(111) In3Mn surface (space group P42/mnm)
functional: DFT-r2SCAN
surface energy: 0.65 J/m2

(130) CdPSb surface (space group I212121)
functional: DFT-r2SCAN
surface energy: 0.54 J/m2

(011) fluoranil surface (space group P21/c)
functional: r2SCAN+rVV10
surface energy: 0.18 J/m2

Ta2Cr2C3 (space group R-3m), (0001) surface
functional: DFT-r2SCAN
surface energy: 1.58 J/m2

(101) InTi surface (space group P4/mmm)
functional: DFT-r2SCAN
surface energy: 1.24 J/m2

Ti3C2H (space group P-3m1), (0001) surface
functional: DFT-r2SCAN
surface energy: 1.14 J/m2

(100) FePr4Sn8 surface (space group Pmm2)
functional: DFT-r2SCAN
surface energy: 0.89 J/m2

Mn2Fe21B6 (space group Fm-3m), (111) surface
functional: DFT-r2SCAN
surface energy: 2.46 J/m2

(110) CsH3Li2O3 surface (space group Cmcm)
functional: DFT-r2SCAN
surface energy: 0.20 J/m2

A15 Mo3Ge (space group Pm-3n), (210) surface
functional: DFT-r2SCAN
surface energy: 2.66 J/m2

TlUO3 (space group Pm-3m), (210) surface
functional: DFT-r2SCAN
surface energy: 0.92 J/m2

(20-1) Te8Ti5 surface (space group C2/m)
functional: DFT-r2SCAN
surface energy: 0.40 J/m2

(211) Si2Ti3 surface (space group P4/mbm)
functional: DFT-r2SCAN
surface energy: 2.12 J/m2

(201) OZnZr6 surface (space group P-1)
functional: DFT-r2SCAN
remark: perhaps lowered by a distortion
surface energy: 1.68 J/m2

(100) sodium hexafluoroarsenate surface (space group Fm-3m)
functional: DFT-r2SCAN
surface energy: 0.12 J/m2

(010) PbS2Sn surface (space group Pmc21)
functional: r2SCAN+rVV10
surface energy: 0.44 J/m2